DFT results

1. gas-phase reaction Ta(GeH3)Cl4 → TaCl4 + GeH3: a collision-limit estimate on CCSD(T)//PBE0-D3(BJ) (remark: not checked against measurements) log₁₀ of the upper-bound high-pressure-limit rate coefficient in s⁻¹ at 200 °C -2.2, log₁₀ of the upper-bound high-pressure-limit rate coefficient in s⁻¹ at 300 °C 1.3, log₁₀ of the upper-bound high-pressure-limit rate coefficient in s⁻¹ at 400 °C 3.6
2. the gas-phase reaction GaMe2(nBu) → GaMe2 + nBu: a collision-limit estimate on r2SCAN-D4//PBE0-D3(BJ) (remark: not checked against measurements) log₁₀ of the upper-bound high-pressure-limit rate coefficient in s⁻¹ at 200 °C -10.3, log₁₀ of the upper-bound high-pressure-limit rate coefficient in s⁻¹ at 300 °C -5.0, log₁₀ of the upper-bound high-pressure-limit rate coefficient in s⁻¹ at 400 °C -1.2
3. gas-phase reaction RuO3 → RuO2 + O: a collision-limit estimate on r2SCAN-D4//PBE0-D3(BJ) (remark: not checked against measurements) log₁₀ of the upper-bound high-pressure-limit rate coefficient in s⁻¹ at 200 °C -35.7, log₁₀ of the upper-bound high-pressure-limit rate coefficient in s⁻¹ at 300 °C -26.4, log₁₀ of the upper-bound high-pressure-limit rate coefficient in s⁻¹ at 400 °C -19.9
4. gas-phase reaction GaH2(NHtBu) → GaH2 + NHtBu: a collision-limit estimate on ωB97M(2)//PBE0-D3(BJ) (remark: not checked against measurements) log₁₀ of the upper-bound high-pressure-limit rate coefficient in s⁻¹ at 200 °C -22.2, log₁₀ of the upper-bound high-pressure-limit rate coefficient in s⁻¹ at 300 °C -15.0, log₁₀ of the upper-bound high-pressure-limit rate coefficient in s⁻¹ at 400 °C -10.0
5. gas-phase reaction AuMe3(py) → AuMe3 + pyridine, py: pyridine: a collision-limit estimate on PBE0-D3(BJ) (remark: not checked against measurements) log₁₀ of the upper-bound high-pressure-limit rate coefficient in s⁻¹ at 200 °C 5.9, log₁₀ of the upper-bound high-pressure-limit rate coefficient in s⁻¹ at 300 °C 8.2, log₁₀ of the upper-bound high-pressure-limit rate coefficient in s⁻¹ at 400 °C 9.8
6. gas-phase reaction IrCp(CO)(NH3) → IrCp(CO) + NH3: a collision-limit estimate on PBE0-D3(BJ) (remark: not checked against measurements; a ground state's spin is unsure) log₁₀ of the upper-bound high-pressure-limit rate coefficient in s⁻¹ at 200 °C 2.1, log₁₀ of the upper-bound high-pressure-limit rate coefficient in s⁻¹ at 300 °C 4.9, log₁₀ of the upper-bound high-pressure-limit rate coefficient in s⁻¹ at 400 °C 6.9
7. gas-phase reaction BiCl2(NEtMe) → BiCl2 + NEtMe: a collision-limit estimate on ωB97M-V//PBE0-D3(BJ) (remark: not checked against measurements) log₁₀ of the upper-bound high-pressure-limit rate coefficient in s⁻¹ at 200 °C -0.3, log₁₀ of the upper-bound high-pressure-limit rate coefficient in s⁻¹ at 300 °C 3.2, log₁₀ of the upper-bound high-pressure-limit rate coefficient in s⁻¹ at 400 °C 5.6
8. the gas-phase reaction GaMeCl2 → GaMeCl + Cl: a collision-limit estimate on ωB97M(2)//PBE0-D3(BJ) (remark: not checked against measurements) log₁₀ of the upper-bound high-pressure-limit rate coefficient in s⁻¹ at 200 °C -30.4, log₁₀ of the upper-bound high-pressure-limit rate coefficient in s⁻¹ at 300 °C -22.2, log₁₀ of the upper-bound high-pressure-limit rate coefficient in s⁻¹ at 400 °C -16.4
9. gas-phase reaction GaCl2(NiPr2) → GaCl2 + NiPr2: a collision-limit estimate on r2SCAN-D4//PBE0-D3(BJ) (remark: not checked against measurements) log₁₀ of the upper-bound high-pressure-limit rate coefficient in s⁻¹ at 200 °C -10.6, log₁₀ of the upper-bound high-pressure-limit rate coefficient in s⁻¹ at 300 °C -5.2, log₁₀ of the upper-bound high-pressure-limit rate coefficient in s⁻¹ at 400 °C -1.4
10. the gas-phase reaction ZnEt2 → ZnEt + Et: a collision-limit estimate on r2SCAN-D4//PBE0-D3(BJ) (remark: not checked against measurements) log₁₀ of the upper-bound high-pressure-limit rate coefficient in s⁻¹ at 200 °C -8.2, log₁₀ of the upper-bound high-pressure-limit rate coefficient in s⁻¹ at 300 °C -3.4, log₁₀ of the upper-bound high-pressure-limit rate coefficient in s⁻¹ at 400 °C 0.0
11. the gas-phase reaction [AlMe2(SH)]2 → 2 AlMe2(SH): a collision-limit estimate on CCSD(T)//PBE0-D3(BJ) (remark: not checked against measurements) log₁₀ of the upper-bound high-pressure-limit rate coefficient in s⁻¹ at 200 °C 3.5, log₁₀ of the upper-bound high-pressure-limit rate coefficient in s⁻¹ at 300 °C 6.3, log₁₀ of the upper-bound high-pressure-limit rate coefficient in s⁻¹ at 400 °C 8.3
12. gas-phase reaction W(NH2)5 → W(NH2)4 + NH2: a collision-limit estimate on CCSD(T)//PBE0-D3(BJ) (remark: not checked against measurements; a ground state's spin is unsure) log₁₀ of the upper-bound high-pressure-limit rate coefficient in s⁻¹ at 200 °C -19.3, log₁₀ of the upper-bound high-pressure-limit rate coefficient in s⁻¹ at 300 °C -13.0, log₁₀ of the upper-bound high-pressure-limit rate coefficient in s⁻¹ at 400 °C -8.5
13. gas-phase reaction [LuCl3]2 → 2 LuCl3: a collision-limit estimate on r2SCAN-D4//PBE0-D3(BJ) (remark: not checked against measurements) log₁₀ of the upper-bound high-pressure-limit rate coefficient in s⁻¹ at 200 °C -6.2, log₁₀ of the upper-bound high-pressure-limit rate coefficient in s⁻¹ at 300 °C -1.9, log₁₀ of the upper-bound high-pressure-limit rate coefficient in s⁻¹ at 400 °C 1.2
14. the gas-phase reaction [Ti(NHMe)4]2 → 2 Ti(NHMe)4: a collision-limit estimate on PBE0-D3(BJ) (remark: not checked against measurements; at the collision or kT/h limit) log₁₀ of the upper-bound high-pressure-limit rate coefficient in s⁻¹ at 300 °C 13.1, log₁₀ of the upper-bound high-pressure-limit rate coefficient in s⁻¹ at 400 °C 13.1
15. gas-phase reaction TiEt(NMe2)3 → TiEt(NMe2)2 + NMe2: a collision-limit estimate on CCSD(T)//PBE0-D3(BJ) (remark: not checked against measurements) log₁₀ of the upper-bound high-pressure-limit rate coefficient in s⁻¹ at 200 °C -19.7, log₁₀ of the upper-bound high-pressure-limit rate coefficient in s⁻¹ at 300 °C -12.7, log₁₀ of the upper-bound high-pressure-limit rate coefficient in s⁻¹ at 400 °C -7.8
16. the gas-phase reaction Te(SiH3)2 → Te(SiH3) + SiH3: a collision-limit estimate on CCSD(T)//PBE0-D3(BJ) (remark: not checked against measurements; spin-orbit coupling is treated only roughly) log₁₀ of the upper-bound high-pressure-limit rate coefficient in s⁻¹ at 200 °C -11.3, log₁₀ of the upper-bound high-pressure-limit rate coefficient in s⁻¹ at 300 °C -6.2, log₁₀ of the upper-bound high-pressure-limit rate coefficient in s⁻¹ at 400 °C -2.6